Simulation summary

## Hg2Zn2STe3 in R3m
Stillinger-Weber (force field) results
minimum optical phonon frequency ω_min at the Γ point (imaginary modes negative): 31.34 1/cm

## GaAlAs2 in Pmc21
DFT (PBEsol) results
minimum optical phonon frequency ω_min at the Γ point (imaginary modes negative): 56.43 1/cm